According to HSE06, a Si-for-Sn substitution (Si_Sn) in lanthanum stannate pyrochlore (substitution level 1/8) has a unit-cell parameter a of 10.61 Å, a ⟨dNN⟩ (dopant site, 6-fold coordination) of 1.862 Å and a volume change per atom of -2.546 %.
At the rev-vdW-DF2 level, a neutral Sr vacancy (next to 3 Pd) in Sr8Pd5Au (I-4) (28-atom cell, from the pure elements) (remark: doubtful: it includes the strain energy of another functional's geometry) shows a formation energy of 1.89 eV.
At the optB88-vdW level, the (110) surface of La2InGa (P4/mmm) (10.7 Å film) shows a workfunction of 3.13 eV.
At the optB86b-vdW level, a Se-for-Te substitution (Se_Te) in Sr2PdTeO6 (No. 12) (dopant: Se, 25%) shows a calculated largest gap near EF of 1.057 eV and a calculated occupied-unoccupied gap of 1.057 eV.
At the r²SCAN level, LaIrAs2 (R-3m) (remark: doubtful: the gap is so narrow that the bands may be crossed or inverted) shows a calculated minimum direct band gap of 0.114 eV.
At the r²SCAN level, Y8GeAs3Te3 (R-3m) shows a unit-cell parameter a of 8.362 Å and a lattice parameter c of 20.99 Å.
According to r2SCAN+SOC, a neutral Hf-on-Ti antisite in HfTi2Si2 (P4/mbm) (30-atom cell) has an electronic density of states near the Fermi level (within about 0.4 eV) of 0.657 states/eV per atom.
At the r²SCAN level, a two-dimensional crystal of MnNiS4 (No. 12) (2 layers thick) shows a workfunction of 5.93 eV.
According to HSE06, a neutral vacancy on the N sublattice (V_N) (site 3 of 3) in Nb5MoC3N3 (No. 156) (48-site supercell, all Δμ = 0 relative to the elemental phases) (remark: doubtful: it includes the strain energy of another functional's geometry) has a formation energy of 2.31 eV.
At the PBEsol level, the (100) surface of YPd7Si2 (I4/mmm) (6.0 Å film) shows a surface energy γ of 1.70 J m-2.
At the N12-SX level, the (100) surface of Ba2HfS2Se2 (I4/mmm) (12.3 Å film) (remark: doubtful: it includes the strain energy of another functional's geometry) shows a surface energy γ of 0.53 J m-2.
According to r2SCAN+SOC, the ordered AlP0.8Sb0.2 (010) surface (No. 8) (7.9 Å thick layer) (remark: doubtful: it includes the strain energy of another functional's geometry) has a surface energy γ of 0.87 J m-2.